DFT results

1. BaHfSi3O9 (space group P-6c2), +0.8% biaxial strain in the (0001) plane: PET-MAD-S 1.6 (machine-learned potential) strain-induced change in total energy 0.939 meV atom⁻¹, average in-plane stress (tensile positive) 1.328 GPa